Si₃Sb₄ (No. 176) | vdW-DF-cx | N(E) within ~0.4 eV of E_F 0.321 states/eV per atom
Al₂AsSb (No. 160) | SevenNet-0 (machine-learned potential) | cell volume per atom 27 Å³/atom
GaTe, freestanding sheet, +2% in-plane uniaxial strain perpendicular to the shortest lattice vector | HSE06@PBE | ionization potential (IP) 5.4 eV
Ru₄GeP (No. 99) | PET-OMat-S (machine-learned potential) | ΔH_f -0.1 eV atom⁻¹